compound; space group; case; method; remark; cell spin magnetic moment [μB]; largest local magnetic moment (spin contribution) [μB]
ordered MgSn0.5Ge0.5N2; #31; Cu on the Mg site, 1/8 substitution; LDA; -; 1; 0.425
CdK4Cl6; #167; neutral K-site vacancy (8-fold site), calculated in a cell of 44 atoms; HSE06; -; 1; 0.112
FeLa2LiO6; #148; vanadium on the Li site, 1/4 substitution; PBEsol; not the ground state; 14; 2.874
TiAg3NaSe4; #215; Cl on the Se site, 1/16 substitution; r2SCAN; -; 1; 0.866